Simulation summary

[r2SCAN on HSE06 geometries] m-ZrO2, substitutional nickel impurity at the zirconium site, charge 0, spin 1, about C1 symmetry, nucleus: O with 3 Zr at 2.05 to 2.20 Å, 4.08 Å from the atom with the most spin (remark: a lower, rearranged state exists; the sign means little, as η is near 1): ¹⁷O quadrupolar coupling constant CQ = 1.04 MHz
[r2SCAN on HSE06 geometries] monoclinic HfO2 (P21/c), barium-hydrogen pair (Ba_Hf–H_i), charge 0, spin 1/2, about C1 symmetry, nucleus: O with 3 Hf at 2.05 to 2.12 Å, 2.65 Å from the atom with the most spin (remark: this charge is never the stable one): ¹⁷O quadrupolar coupling constant CQ = -0.54 MHz, N↑ − N↓ in the atom's Voronoi cell = 0.030 electrons
[r2SCAN on HSE06 geometries] θ-Al2O3, vacancy-hydrogen pair (V_Al–H_i), charge 0, spin 1, on the Al site with 4 O at a mean 1.77 Å, about C1 symmetry, nucleus: O with 4 Al at 1.80 to 2.03 Å, 2.64 Å from the atom with the most spin: ¹⁷O quadrupolar coupling constant CQ = -0.91 MHz, N↑ − N↓ in the atom's Voronoi cell = 0.035 electrons
[r2SCAN on HSE06 geometries] zircon (ZrSiO4), substitutional nitrogen impurity at the oxygen site, charge +2, spin 1/2, about C1 symmetry, nucleus: O with 1 Si at 1.60 Å and 2 Zr at 2.15 to 2.35 Å, 2.5 Å from the atom with the most spin (remark: a lower, rearranged state exists): ¹⁷O quadrupolar coupling constant CQ = -2.76 MHz, N↑ − N↓ in the atom's Voronoi cell = 0.053 electrons
[r2SCAN on HSE06 geometries] alpha-quartz SiO2 (P3221), arsenic-zirconium pair (As_Si–Zr_Si), charge 0, spin 1/2, about C1 symmetry, nucleus: O with 1 Si at 1.63 Å and 1 As at 1.75 Å, 1.75 Å from the atom with the most spin (remark: this charge is never the stable one): ¹⁷O quadrupolar coupling constant CQ = -7.18 MHz, N↑ − N↓ in the atom's Voronoi cell = 0.054 electrons
[r2SCAN on HSE06 geometries] beta-Ga2O3 (C2/m), Ca on Ga's site next to a vacancy of Ga, charge -1, spin 1/2, on the Ga site with 4 O at a mean 1.84 Å and the Ga site with 6 O at a mean 2.00 Å, about C1 symmetry, nucleus: O with 1 O at 1.30 Å and 1 Ga at 1.97 Å, 1.3 Å from the atom with the most spin: ¹⁷O quadrupolar coupling constant CQ = -13.8 MHz, N↑ − N↓ in the atom's Voronoi cell = 0.459 electrons
[HSE06] ordered Hf0.5Zr0.5O2 (Pc), substitutional chromium impurity at the hafnium site, polar orthorhombic phase, Hf and Zr in alternate (001) planes, charge -1, spin 3/2, about C1 symmetry, nucleus: O with 1 Cr at 2.05 Å, 1 Zr at 2.12 Å and 1 Hf at 2.13 Å, 2.05 Å from the atom with the most spin (remark: the sign means little, as η is near 1): ¹⁷O quadrupolar coupling constant CQ = -2.46 MHz, electric field gradient asymmetry parameter = 0.97
[HSE06] cubic Y2O3 (Ia-3), calcium-nitrogen pair (Ca_Y–N_O), charge +1, spin 1/2, on the Y site with 6 O at a mean 2.28 Å, about C1 symmetry, nucleus: O with 4 Y at 2.22 to 2.35 Å, 3.01 Å from the atom with the most spin (remark: the sign means little, as η is near 1): ¹⁷O quadrupolar coupling constant CQ = -0.54 MHz, electric field gradient asymmetry parameter = 1
[r2SCAN on HSE06 geometries] anatase (TiO2), substitutional zinc impurity at the titanium site, charge -1, spin 1/2, about C2v symmetry, nucleus: O with 3 Ti at 1.92 to 1.99 Å, 2.7 Å from the atom with the most spin, mean of 4 alike (remark: this charge is never the stable one): ¹⁷O quadrupolar coupling constant CQ = -1.01 MHz, N↑ − N↓ in the atom's Voronoi cell = 0.046 electrons
[r2SCAN on HSE06 geometries] HfSiO4 (I41/amd), aluminum-phosphorus pair (Al_Si–P_Si), charge -1, spin 1/2, about C1 symmetry, nucleus: O with 1 P at 1.60 Å and 2 Hf at 2.24 to 2.27 Å, 1.6 Å from the atom with the most spin (remark: this charge is never the stable one): ¹⁷O quadrupolar coupling constant CQ = -5.81 MHz, N↑ − N↓ in the atom's Voronoi cell = 0.021 electrons